Simulation summary

Crystal; Symmetry; Case; Method; Work function [eV]
Hf2ZnN; R-3m; (11-20) surface, slab thickness = 4.8 Å; r²SCAN+SOC; 3.7
Pt5Cu; P4/mmm; (110) surface, 5.8 Å film; r2SCAN; 5.6
TaNb3C2N2; P-6m2; (11-20) surface, slab thickness = 4.5 Å; PBEsol; 4.1
NiCu5; Amm2; (010) surface, 6.3 Å film; HSE06; 4.3
SrNi2Si2; I4/mmm; (101) surface, slab thickness = 7.5 Å; PBEsol; 4.3
Pd4Au4Bi; -; (100)-cut slab, ~9 Å thick, indexed on the ordered crystal's axes, outermost Au replaced by Li; r2SCAN; 4.1
WPd3; -; (100) film, about 9 Å thick ({0001} on the underlying hexagonal axes), with Au for the outermost Pd; PBEsol; 5.2
La2Pd2SiAs; P-6m2; (11-20) surface, slab thickness = 6.4 Å; optPBE-vdW; 3.7